Calculated properties

With ωB97M-V/SMD//B3LYP-D4 with no outer waters, we obtain for the aqueous [Pt(C2H3O2)2(H2O)2] complex (square planar, singlet, ligand bound by 2 carboxyl O; ligand, in any protonation state: acetate) an IAO partial charge of Pt of 0.89 e, a mean intrinsic atomic orbital charge per acetate ligand of -0.55 e, an IAO charge per coordinated H2O (avg.) of 0.11 e and a highest IAO charge on any H atom of 0.437 e.